{"compound": "triclinic Sr-Cu-Au-Sn compound Sr2CuAu3Sn4", "space_group": "No. 1", "method": "SevenNet-0 (machine-learned potential)", "enthalpy of formation [eV/atom]": -0.52}